Computed values

TPSS gives Ti4MoWC4 (Pm) (remark: doubtful: it includes the strain energy of another functional's geometry) a formation energy from the elements of -0.72 eV/atom.